| Formula | Space group | System | Theory | Remark | Result |
|---|---|---|---|---|---|
| Mg1 Mo1 N2 | P6<sub>3</sub>/mmc, hexagonal | +1.5% isotropic strain within the (10-10) plane | PET-OMAD-S (machine-learned potential) | without LO-TO splitting | top zone-centre optical mode 768 cm-1 |
| Ba2Au | P-3m1 | - | DFT-LDA | - | electronic density of states near the Fermi level (within about 0.2 eV) 0.756 states/eV per atom; mean Fermi speed 4.501 10⁵ m/s |
| Ag1 Cu1 Se1 Si1 Te3 Zn1 | P1, triclinic | - | r²SCAN | - | enthalpy of formation -0.3 eV atom⁻¹ |
| ordered AlP<sub>0.8</sub>Sb<sub>0.2</sub> | R3m, rhombohedral | -0.5% isotropic strain within the (0001) plane | PET-OMAD-S (machine-learned potential) | - | direction-averaged lattice contribution to the thermal conductivity at 300 K 24.63 W/(m K); κ<sub>L</sub> (⊥ c, 300 K) 31.45 W/(m K); average lattice thermal conductivity of the isotopically pure crystal at 300 K 24.78 W/(m K) |
| BeZn3SeTe3 | Cm | - | GGA-PBEsol | without LO-TO splitting | top zone-centre optical mode 444 cm-1 |
| C1 Si1 | Cmmm, orthorhombic | +0.8% isotropic strain within the (001) plane | r2SCAN+D3(BJ) | - | distance from C to its farthest first-shell neighbor 1.372 Å; strain along the (001) plane normal -0.200 % |
| C1 Ge2 Si5 | P3m1, trigonal | applied [11-20]–[1-100] shear of +0.75% | r²SCAN | - | ⟨d<sub>NN</sub>⟩ 2.224 Å; minimum first-shell coordination distance d<sub>min</sub> of C 2.016 Å; distance from C to its farthest first-shell neighbor 2.237 Å |
| Ag1 Al1 Co2 | P3m1, trigonal | - | SevenNet-l3i5 (machine-learned potential) | - | enthalpy of formation 0.0 eV atom⁻¹ |